Calculated properties

At the vdW-DF-cx level, the (0 0 1) surface of K2NiF4-type dibarium stannate (13.3 Å film) shows an E_surf of 0.73 J m⁻².
According to DFT (PBE), the (11-20) surface of Al2Ga2InAs5 [#160] (4.1 Å film) has a conduction band minimum below the vacuum level of 3.62 eV.
According to PBE+D3(BJ), a neutral Al vacancy defect (next to 1 Al and 3 Se) in Al2SeS [#160] (28-atom cell) has an average displacement of first-nearest-neighbor atoms away from the defect site of -0.694 Å and a largest displacement of a host atom of 1.117 Å.
According to DFT (PBE), the (010) surface of Na2CdCl4 [Pbam] (11.8 Å film) has a conduction band minimum below the vacuum level of 3.10 eV.